Calculated properties

* amorphous InGaZnO4 quenched at 3 K/ps, O atom (neighbours Zn at 1.90 Å (which has 4 O), Zn at 1.91 Å (4 O), In at 2.09 Å (4 O); 2.4 Å from the defect) at an O vacancy with one H 4.1 Å away (charge 0; as H on metal; the missing O was bonded to 1 In, 1 Ga and 1 Zn; the metals nearest to the vacant site are In at 2.2 Å, Zn at 2.3 Å, In at 2.5 Å, Zn at 2.5 Å and Zn at 3.2 Å): HSE06 on r2SCAN geometries (remark: not checked against measurements; a learned potential made the glass; the structure isn't a minimum in HSE06; it may ionize in a larger cell; this form is never the stable one in HSE06) isotropic ¹⁷O hyperfine coupling -54.3 MHz, principal ¹⁷O hyperfine value (smallest in size) -47.0 MHz, principal ¹⁷O hyperfine value (middle in size) -47.4 MHz, principal ¹⁷O hyperfine value (largest in size) -68.4 MHz